{"compound": "tetragonal Mn2RhTe2", "space_group": "P-4m2", "method": "r²SCAN", "ΔE_f [eV per atom]": -0.44}
{"compound": "SrMgBe4N4", "space_group": "P4/mcc", "method": "HSE", "ΔE_f [eV per atom]": -0.95}
{"compound": "triclinic CoGa5(BO3)6", "space_group": "P-1", "method": "r²SCAN", "crystal density [g/cm^3]": 4.98, "ΔE vs. competing phases [meV per atom]": 13, "atomization energy per atom [eV per atom]": 5.84}
{"compound": "monoclinic PdAuRe2N4", "space_group": "Pm", "method": "r²SCAN", "bulk modulus [GPa]": 267}
{"compound": "triclinic La12BiCuMg5Pt5O36", "space_group": "P-1", "method": "r²SCAN", "total magnetic moment per atom [Bohr magnetons per atom]": 0.00}
{"compound": "orthorhombic Ti6AlSnO", "space_group": "Pmn2_1", "method": "r²SCAN", "crystal density [g/cm^3]": 5.32, "ΔE vs. competing phases [meV per atom]": 1, "atomization energy per atom [eV per atom]": 5.13, "electronic density of states at the Fermi level N(E_F) [per eV per atom]": 0.69}
{"compound": "trigonal Sc2TeO6", "space_group": "P321", "method": "evGW0", "computed E_g [eV]": 6.13}
{"compound": "rhombohedral NaBiTeSe", "space_group": "R3m", "method": "HSE06 with spin-orbit coupling", "computed E_g [eV]": 0.93}
{"compound": "rhombohedral Mn3In3TiSbO12", "space_group": "R3", "method": "r²SCAN+U", "maximum local magnetic moment [Bohr magnetons]": 4.21, "saturation magnetisation μ_0M_s [T]": 0.00, "energy by which FM order is favored over the best competing order [meV per magnetic atom]": -15}
{"compound": "tetragonal MnAs2O4", "space_group": "P4_2/mbc", "method": "r²SCAN+U", "V/N [Å³ per atom]": 15.2}
{"compound": "monoclinic TiNb12Se25", "space_group": "Pm", "method": "r²SCAN+rVV10", "energy per unit area required to peel a layer from the bulk [meV/Å^2]": 12.9}
{"compound": "orthorhombic CuGaTeSe", "space_group": "I2_12_12_1", "method": "r²SCAN+rVV10, with faces that a learned potential relaxed and DFT didn't", "formation energy of a 5 nm nanoparticle from MLIP-relaxed slabs (no DFT relaxation) [eV per atom]": -0.315}